{"formula": "hexagonal BaMgAu", "sg": "No. 187", "case": "barium-site strontium, 1 in 8", "xc": "HSE06", "remark": "doubtful: it includes the strain energy of another functional's geometry", "substitution energy [eV]": -0.02}
{"formula": "orthorhombic AgCu₇", "sg": "No. 69", "case": "copper-site cobalt (site 2 of 3), 1 in 28", "xc": "r²SCAN", "substitution energy [eV]": 0.50}
{"formula": "orthorhombic AgGaSeTe", "sg": "No. 24", "case": "tellurium-site phosphorus, 1 in 8", "xc": "PBEsol", "substitution energy [eV]": 0.77}
{"formula": "monoclinic TiHf₂TaSe₈", "sg": "No. 10", "case": "selenium-site chlorine (site 2 of 4), 1 in 16", "xc": "SevenNet-l3i5 (machine-learned potential)", "remark": "doubtful: it includes the strain energy of another functional's geometry", "substitution energy [eV]": -0.31}